Calculated properties

r2SCAN gives MnAlN2 (space group P3m1, trigonal) an average volume per atom of 10.8 Å^3/atom. r2SCAN predicts that Sc2Hf2ZrSi3 (space group Cmcm, orthorhombic) has a calculated Eg of 0.00 eV.